Calculated properties

monoclinic ZrO2, complex of a Ta atom occupying a Zr lattice site and a N atom occupying an O lattice site, charge -1, spin 1/2, on the O site with 4 Zr at a mean 2.21 Å, about C1 symmetry, nucleus: Zr with 6 O at 2.08 to 2.29 Å and 1 N at 2.12 Å, 3.93 Å from the atom with the most spin | HSE06 hybrid DFT (remark: hardly checked against measurements for such a metal; the isotropic part is numerically unsure by about 3 MHz; the isotropic part lacks core polarization) | isotropic ⁹¹Zr HFCC: -3.31 MHz
amorphous In-Ga-Zn oxide (In:Ga:Zn = 10:1:1), Ga atom (neighbours O at 1.85, 1.85, 2.03 and 2.12 Å; H at 1.66 Å; nearest metal In at 3.04 Å; 1.66 Å from the defect) at an O vacancy holding two H (charge +2; as one H on metal and a hydroxyl; the missing O was bonded to 3 In and 1 Ga; nearest metals Ga at 1.8 Å, In at 2.2 Å, In at 2.5 Å, In at 2.8 Å and In at 3.6 Å) | HSE06 ΔSCF on r2SCAN geometries (remark: not checked against measurements; a learned potential made the glass; includes a lasting rearrangement of the glass; without the cell's charged background, about 0.2 eV higher per unit of positive charge) | Ga 2p core-level binding energy shift relative to the Ga average in the defect-free film: 0.09 eV
Si3Ge (P-4m2) with As on 0.521% of the Si sites (1.9×10²⁰ cm⁻³), ordered alloy, periodic array of neutral dopants, site beside 2 Si and 2 Ge, at the undoped r2SCAN lattice, site symmetry mm2, no spin-orbit coupling | r2SCAN meta-GGA (remark: the same calculation in HSE06 missed its lab check; another form is close in energy, and other methods may prefer it) | calculated Δ(E_C − E_V) of the pristine host with the same density n of jellium-compensated electrons: 0.001 eV
Ge-Ge bond of the germanium cluster model GeH2(OH)-GeH3 undergoing oxidation by H2O2 plus NH3 in aqueous solution, +3 explicit H2O, [preassociated etchant] = 1 M, one-step oxidation | ωB97M-V/SMD//B3LYP-D4 (remark: this method missed its lab check; the change with temperature is unreliable; ωB97M-V's barriers for Ge and SiGe are far above those from measured etch rates) | overall free-energy barrier ΔG‡ (80 °C, largest climb from the reactants or any earlier minimum): 124.6 kJ/mol | log10 k (Eyring, per bond, k in s⁻¹, 80 °C, 1 M preassociated etchant): -5.6
platinum thermal ALD on Pt(111), metal precursor Pt(CH3)2(CO)2, co-reactant 1,3-C6H8 (1,3-cyclohexadiene), doses: 10 Pa for 2 s then 100 Pa for 10 s, with 5 s purges, chd: 1,3-cyclohexadiene | a mean-field microkinetic model on rev-vdW-DF2 (worse than guessing on published processes) (remark: this model missed its lab check; the model has no sink for the precursor's carbon, so any that stays limits growth; no sign that the precursor is stable; rests on which adsorbates are assumed to crowd each other; the precursor may go on decomposing, so the real window may end far lower; the film may be impure; near this end, the cycles swing, perhaps falsely, and their mean is taken) | high-temperature end of the ALD window for a scan from 50 to 400 °C: 75 °C
reaction Al(CH3)3F* + RuF4* → Al(CH3)2F* + Ru(CH3)F4* on the Al/Ru-terminated RuAl(110) surface | optB88-vdW//rev-vdW-DF2 (remark: this method puts whole depositions too far uphill; a bond is so stretched that an adsorbate may be little more than its pieces) | reaction energy at infinite separation of the adsorbed species: -0.61 eV
Si [Fd-3m, no. 227], As substituting for Si at an undissociated screw dislocation, Burgers vector 1/2⟨110⟩, line along ⟨110⟩, core structure: glide set, reconstructed with a double period, one defect per 15.4 Å of line | r2SCAN meta-GGA (remark: not checked against measurements) | core-site defect level (+1/0) above bulk E_v: 0.42 eV
orthorhombic antipolar Hf0.5Zr0.5O2 (space group No. 61, Pbca) containing cerium on 12.5% of its cation sites, on a (001) polar-phase template at -2% epitaxial strain, in its own energetically favored orientation, one Hf14Zr14Ce4O64 quasirandom configuration | r2SCAN+rVV10 | effective number of nearest neighbors of Ce: 6.8 | mean bond length around Ce: 2.266 angstrom | effective number of nearest neighbors of Hf: 6.8 | mean bond length around Hf: 2.139 angstrom | effective number of nearest neighbors of Zr: 6.8 | mean bond length around Zr: 2.152 angstrom
wurtzite GaN [P63mc], Mn on Ga's site next to S on N's site, charge 0, spin 5/2, about Cs symmetry, nucleus: Ga with 4 N at 1.91 to 1.96 Å, 3.22 Å from the atom with the most spin, mean of 2 alike | HSE06 hybrid DFT | ⁶⁹Ga quadrupole coupling constant: -9.87 MHz | asymmetry parameter η: 0.67 | net unpaired spin inside the atomic Voronoi polyhedron: 0.008 electrons | atomic s spin population ρ_s (PAW sphere): 0.003 electrons | spin-up minus spin-down p occupation in the atom's PAW sphere: 0.003 electrons | d-projected spin magnetization within the atom's PAW sphere: 0.002 electrons
an extra Co atom in amorphous SiOₓ with x = 1.5, charge +1, mean over cells | r2SCAN+rVV10 on r2SCAN geometries (remark: not checked against measurements; the glass is a bond-switching model) | E_m for migration 10 Å away from the lowest-energy site: 1.75 eV
amorphous SiO2 on amorphous InGaZnO4 (model 2), In atom (bonded to 4 O at 2.07 to 2.25 Å and 1 N at 2.09 Å; bonded to the added N; 1.6 Å into the amorphous InGaZnO4 from the interface) at an O vacancy with 2 N in place of 2 O beside it (charge 0; 1.3 Å into the amorphous InGaZnO4 from the interface) in a stack | r2SCAN ΔSCF on HSE06 geometries (remark: atoms' shifts narrowly missed their lab check; one small model of the interface; includes a wider rearrangement of the stack; atoms move off their sites) | In 3d chemical shift from the average binding energy in the bulk-like region of the amorphous InGaZnO4 in the absence of the defect: 0.24 eV
the gas-phase protolysis Pt(CH3)2(cod) + HBr → Pt(CH3)(cod)Br + CH4, cod: 1,5-cyclooctadiene | PW6B95-D3(BJ)//ωB97X-D3(BJ) (remark: the same calculation in ωB97M-V missed its lab check on activation energies) | activation enthalpy ΔH‡ at 298 K for the singlet pathway from isolated reactants: 25.4 kJ/mol